DFT results

monoclinic As$_{4}$Se$_{2}$S$_{3}$ (C2/c) by PET-OMAD-S+D3(BJ) (machine-learned potential) → ΔE$_{f}$ -0.06 eV per atom
orthorhombic TaRuCoNi (Pmmm) by PBEsol → ΔE$_{f}$ -0.28 eV per atom
tetragonal TiPtNiCd (I-4m2) by r²SCAN → ΔE$_{f}$ -0.45 eV per atom
triclinic Co$_{2}$Rh$_{4}$Ni$_{5}$ (P-1) by MACE-MPA-0 (machine-learned potential) → ΔE$_{f}$ 0.04 eV per atom
tetragonal Pb$_{2}$Hg$_{2}$ZnSe$_{5}$ (I-4m2) by PBEsol → ΔE$_{f}$ -0.27 eV per atom
Fe6CoPt2Mn (P4mm) by SevenNet-0 (machine-learned potential) → ΔE$_{f}$ -0.10 eV per atom
tetragonal MgInSnBi (P4mm) by HSE06 (remark: doubtful: it includes the strain energy of another functional's geometry) → ΔE$_{f}$ -0.02 eV per atom
cubic BaAsO$_{3}$ (Fm-3m) by rSCAN (remark: doubtful: it includes the strain energy of another functional's geometry) → ΔE$_{f}$ -2.07 eV per atom